First-principles data

a-Hf$_{0.5}$Zr$_{0.5}$O$_2$/a-SiO$_2$ stack, Hf atom (bonded to 6 O at 1.95 to 2.18 Å; 0.2 Å into the amorphous Hf0.5Zr0.5O2 from the interface) in a stack; HSE06 (remark: one small model of the interface); Hf IAO charge (ground state): 1.59 e
monoclinic-phase (001) HfO$_2$ on top of a-SiO$_2$, Hf atom (bonded to 6 O at 2.02 to 2.22 Å; 2.4 Å from the defect's centre; 1.5 Å into the monoclinic HfO2 from the interface) at an O vacancy (charge -1; spin moment 1 μB; 0.2 Å into the monoclinic HfO2 from the interface) in a stack; HSE06 (remark: one small model of the interface); Hf IAO charge (ground state): 1.37 e